{"compound": "monoclinic Co1 Cr6 Nb2 Ni1 Zr2", "space_group": "P2/m", "method": "DFT (PBEsol)", "D(E) averaged from about 0.4 eV below to about 0.4 eV above EF [states/eV per atom]": 1.253}
{"compound": "Co2Ni3Pt5Cu6", "space_group": "P1", "system": "P1 order with 59% unlike pairs", "method": "hybrid DFT (HSE06)", "D(E) averaged from about 0.4 eV below to about 0.4 eV above EF [states/eV per atom]": 0.304, "spin polarization near the Fermi level [%]": -16.16, "maximum local spin moment [Bohr magnetons]": 2.357}
{"compound": "rhombohedral C8 Ge7 Si1", "space_group": "R3m", "system": "at 0.5 GPa", "method": "DFT-LDA", "D(E) averaged from about 0.4 eV below to about 0.4 eV above EF [states/eV per atom]": 0.154}
{"compound": "triclinic Al2 Au3 Ga1 Ti3 Zn3", "space_group": "P-1", "method": "BEEF-vdW", "D(E) averaged from about 0.4 eV below to about 0.4 eV above EF [states/eV per atom]": 0.621}
{"compound": "trigonal Bi2 P2 Ti3 Zr1", "space_group": "P-3m1", "system": "ordered, space group P3m1, 4% unlike pairs", "method": "WC", "remark": "doubtful: a label or description may not fit the structure that was computed", "D(E) averaged from about 0.4 eV below to about 0.4 eV above EF [states/eV per atom]": 0.528}
{"compound": "AsS", "space_group": "Cmc21", "system": "at 4.5 GPa", "method": "TASK", "D(E) averaged from about 0.4 eV below to about 0.4 eV above EF [states/eV per atom]": 0.286}
{"compound": "NbSi5C6", "space_group": "P-4m2", "method": "SCAN", "D(E) averaged from about 0.4 eV below to about 0.4 eV above EF [states/eV per atom]": 0.241}
{"compound": "titanium aluminium carbide 312 MAX phase", "system": "+1.5% [1-100]/[0001] shear strain", "method": "TM", "D(E) averaged from about 0.4 eV below to about 0.4 eV above EF [states/eV per atom]": 0.316}
{"compound": "orthorhombic N2 V2 W1 Zr1", "space_group": "Pmma", "method": "DFT (r2SCAN)", "D(E) averaged from about 0.4 eV below to about 0.4 eV above EF [states/eV per atom]": 0.479, "energy relative to the ordered P4mm structure [meV/atom]": -53.00}
{"compound": "orthorhombic Hf3 N8 Ta5", "space_group": "Amm2", "method": "DFT-LDA", "D(E) averaged from about 0.4 eV below to about 0.4 eV above EF [states/eV per atom]": 0.330}
{"compound": "rhombohedral Co3 Ru2 Si10", "space_group": "R-3m", "system": "at 2.5 GPa", "method": "DFT (PBEsol)", "D(E) averaged from about 0.4 eV below to about 0.4 eV above EF [states/eV per atom]": 0.388}
{"compound": "Ag5Pt5Sn2", "space_group": "Pmmm", "method": "DFT-LDA", "D(E) averaged from about 0.4 eV below to about 0.4 eV above EF [states/eV per atom]": 0.463}